Task: estimate the TASK result for Zn on Hf's site near the interface of amorphous HfO2 on amorphous InGaZn4O7 (1.9 Å into the amorphous HfO2 from interface 2, at a site bonded to 8 O) (remark: one site in one model; shallow levels aren't counted; includes a wider rearrangement of the stack).
Answer: q(EF = E_VBM), a-InGaZn4O7 0.00 e and most stable charge state when EF lies at the CBM of a-InGaZn4O7 -2 e